Fe$_5$Ge [P$\bar{3}$m1, No. 164], -0.5% biaxial strain in the (11-20) plane; DFT-r2SCAN; average DOS within approximately ±0.2 eV of the Fermi level: 0.647 states/eV per atom; spin polarization P close to the Fermi level: -38.79 %; maximum local spin moment: 2.604 μ_B
hexagonal close-packed ruthenium, -1.5% uniaxial strain along [11-20]; DFT (LDA); average DOS within approximately ±0.2 eV of the Fermi level: 0.767 states/eV per atom; ⟨v$_F$⟩: 6.813 10⁵ m/s; energy relative to the unstrained structure: 5.991 meV atom⁻¹; σ (uniaxial, tension positive): -9.072 GPa
Sn$_3$S$_4$Te$_2$ [P3m1, No. 156], on the lattice of Zr3S4Te2; DFT (LDA); average DOS within approximately ±0.2 eV of the Fermi level: 0.277 states/eV per atom
W$_2$Ru$_7$Ni [P3m1, No. 156]; DFT-r2SCAN; average DOS within approximately ±0.2 eV of the Fermi level: 0.876 states/eV per atom
Sr2MnNbO6 [Fm-3m], started as I4/mmm; DFT-r2SCAN; average DOS within approximately ±0.2 eV of the Fermi level: 0.166 states/eV per atom; spin polarization P close to the Fermi level: 100 %; maximum local spin moment: 3.703 μ_B
LaCuZnGe2 [I-4m2]; WC; average DOS within approximately ±0.2 eV of the Fermi level: 0.428 states/eV per atom
Ca2LaInSi [I4mm], -0.5% biaxial strain in the (001) plane; DFT-HSE06; average DOS within approximately ±0.2 eV of the Fermi level: 0.710 states/eV per atom
Cr4RhPt [F-43m]; SCAN; average DOS within approximately ±0.2 eV of the Fermi level: 0.806 states/eV per atom
cubic Laves phase NbCr$_2$, +2% uniaxial strain along [110]; SCAN; average DOS within approximately ±0.2 eV of the Fermi level: 1.033 states/eV per atom
ordered TiP$_{0.5}$Sb$_{0.5}$ [P6$_3$/mmc, No. 194]; MS2; average DOS within approximately ±0.2 eV of the Fermi level: 0.338 states/eV per atom
SrMnAlIn$_2$ [P4/mmm, No. 123]; rMS-RPBEl (remark: not the ground state; doubtful); average DOS within approximately ±0.2 eV of the Fermi level: 0.304 states/eV per atom
Cd4IrAuIn2 [P-6m2]; DFT-PBEsol; average DOS within approximately ±0.2 eV of the Fermi level: 0.253 states/eV per atom
Y$_2$VCo$_2$ [Immm, No. 71]; BEEF-vdW; average DOS within approximately ±0.2 eV of the Fermi level: 1.180 states/eV per atom
FeCoNi3 [R3m]; BEEF-vdW; average DOS within approximately ±0.2 eV of the Fermi level: 1.033 states/eV per atom; spin polarization P close to the Fermi level: -70.00 %; maximum local spin moment: 2.532 μ_B
Cu$_4$Al$_5$ [P$\bar{1}$, No. 2]; DFT (LDA); average DOS within approximately ±0.2 eV of the Fermi level: 0.300 states/eV per atom
YCo [Cmcm], on the lattice of YAl; DFT-PBEsol; average DOS within approximately ±0.2 eV of the Fermi level: 1.074 states/eV per atom; ⟨v$_F$⟩: 2.394 10⁵ m/s; spin polarization P close to the Fermi level: -14.58 %; maximum local spin moment: 0.990 μ_B
VWGe$_4$ [C2/m, No. 12], -2.4% biaxial strain in the (100) plane, other dimensions held; vdW-DF2; average DOS within approximately ±0.2 eV of the Fermi level: 0.459 states/eV per atom; energy relative to the unstrained structure: 17.00 meV atom⁻¹; mean biaxial stress (tension positive): -7.174 GPa
Ir$_3$Pt$_2$Ni [C2/m, No. 12]; optB86b-vdW; average DOS within approximately ±0.2 eV of the Fermi level: 1.376 states/eV per atom
TaTiSi [P$\bar{6}$2m, No. 189], on the lattice of TaMoSi; DFT-PBEsol; average DOS within approximately ±0.2 eV of the Fermi level: 0.848 states/eV per atom
tantalum diselenide [R$\bar{3}$m, No. 166], +1.6% biaxial strain in the (0001) plane, other dimensions held; r2SCAN+rVV10; average DOS within approximately ±0.2 eV of the Fermi level: 0.586 states/eV per atom; ⟨v$_F$⟩: 4.690 10⁵ m/s
Ti$_3$Co$_2$Cu$_2$ [I4/mmm, No. 139], at 12 GPa; DFT-PBEsol (remark: doubtful); average DOS within approximately ±0.2 eV of the Fermi level: 0.804 states/eV per atom; maximum local spin moment: 0.001 μ_B
BiSb3S3Te3 [Imm2], at 6 GPa; DFT-r2SCAN; average DOS within approximately ±0.2 eV of the Fermi level: 0.450 states/eV per atom
Ti3NbC2N2 [R3m], -4.5% uniaxial strain along [11-20]; BEEF-vdW; average DOS within approximately ±0.2 eV of the Fermi level: 0.375 states/eV per atom
Gd4BiSbS4 [P4/mmm]; DFT-PBEsol; average DOS within approximately ±0.2 eV of the Fermi level: 0.563 states/eV per atom; spin polarization P close to the Fermi level: 0.23 %; maximum local spin moment: 6.906 μ_B